Computed values

DFT (r2SCAN) predicts that the bcc W(110) / 7 atomic planes of N-terminated rock-salt TiN(111) / bcc Mo(110) junction (listed from the bottom up, matched at 10:9:10 surface cells, strained by up to 1.1%, close-packed rows parallel) (remark: an idealized interface) has an areal Bader charge density of the bottom W of 10.9 e/nm², a net Bader charge per unit area of the TiN of -20.6 e/nm² and an areal Bader charge density of the top Mo of 9.7 e/nm².
DFT (r2SCAN) gives the interface between bcc W(110) and CsCl-structured RuSi(110) (listed from the bottom up, matched at 11:6 surface cells, strained by up to 2.1%, each crystal's close-packed rows turned from the last one's by 9°) (remark: an idealized interface) an areal Bader charge density of the bottom W of 2.2 e/nm² and a net Bader charge per unit area of the upper RuSi of -2.2 e/nm².
DFT (r2SCAN) predicts that the heterostructure of two (110)-oriented body-centered cubic tungsten leads separated by 4 atomic planes of (001)-oriented TiN in the rock-salt structure (listed from the bottom up, matched at 15:12:15 surface cells, strained by up to 2.2%, each crystal's close-packed rows turned from the last one's by 8° then 8°) (remark: an idealized interface) has an areal Bader charge density of the bottom W of 1.0 e/nm², a net Bader charge per unit area of the TiN of -1.9 e/nm² and an areal Bader charge density of the top W of 1.0 e/nm².
DFT (r2SCAN) predicts that the bcc W(110) / Ti-terminated C49 TiSi2(010) junction (listed from the bottom up, matched at 9:5 surface cells, strained by up to 1.8%, close-packed rows parallel) (remark: an idealized interface; a lower structure may exist) has an areal Bader charge density of the bottom W of -0.9 e/nm² and a net Bader charge per unit area of the upper TiSi<sub>2</sub> of 0.9 e/nm².
DFT (r2SCAN) gives the bcc W(110) / C49 ZrSi2(001) junction (listed from the bottom up, matched at 12:3 surface cells, strained by up to 2.2%, each crystal's close-packed rows turned from the last one's by 17°) (remark: an idealized interface) an areal Bader charge density of the bottom W of 0.2 e/nm² and a net Bader charge per unit area of the upper ZrSi<sub>2</sub> of -0.2 e/nm².
DFT (r2SCAN) predicts that the bcc W(110)/bcc Ta(110) (4 ML)/bcc W(110) trilayer (listed from the bottom up, strained by up to 2.7%, close-packed rows parallel) (remark: an idealized interface) has an areal Bader charge density of the bottom W of -3.1 e/nm², a tantalum net Bader charge per unit area of 6.3 e/nm² and an areal Bader charge density of the top W of -3.1 e/nm².